| Compound | Space group | Theory | DOS near EF (about ±0.2 eV) [states/eV per atom] |
|---|---|---|---|
| tetragonal La₂RhPt₃Sn₄ | P-4m2 | PBEsol | 0.642 |